Computed values

According to BLYP, RuCo2NiRh2Al6 in Pmm2, #25 (remark: doubtful: it includes the strain energy of another functional's geometry) has an energy of mixing from RuCo2Ni3Al6 and RuCo2Rh3Al6 in the Pmm2 structure of 6.315 meV/atom. At the DFT-PBEsol level, In5As4Sb in Imm2, #44 shows a bulk modulus of 52 GPa. According to DFT (r2SCAN), Ca6AgGa5(010) surface in Cmmm, #65 (7.7 Å thin film) has a surface energy of 0.9 J/m2. According to N12, a Cd dopant on a Cu site in Cu2ZnI4 in I-42m, #121 (1 of 10 replaced) (remark: doubtful: the moment doesn't fit the electron count, so bands are partly filled on this k-mesh) has a net spin moment of the cell of 0.682 μB and a largest spin moment on one atom of 0.180 μB.